Simulation summary

According to scalar-relativistic ωB97M-V, the helium–osmium neutral-atom pair in isolation (lowest-energy electronic solution found, vs. two non-interacting atoms) (remark: not checked against measurements) has an interaction energy (0.1 Å apart) of 9338.5 eV, an interaction energy (0.125 Å apart) of 6376.5 eV, an interaction energy (0.15 Å apart) of 4549.2 eV, an interaction energy (0.2 Å apart) of 2517.7 eV, an interaction energy (0.25 Å apart) of 1530.4 eV and an interaction energy (0.3 Å apart) of 1002.0 eV.

According to scalar-relativistic Hartree-Fock, the nitrogen–oxygen neutral-atom pair in isolation (lowest-energy electronic solution found, vs. two non-interacting atoms) (remark: not checked against measurements) has an interaction energy (0.6 Å apart) of 70.67 eV, an interaction energy (0.7 Å apart) of 31.60 eV, an interaction energy (0.8 Å apart) of 12.88 eV, an interaction energy (0.9 Å apart) of 3.006 eV and an interaction energy (1 Å apart) of -1.200 eV.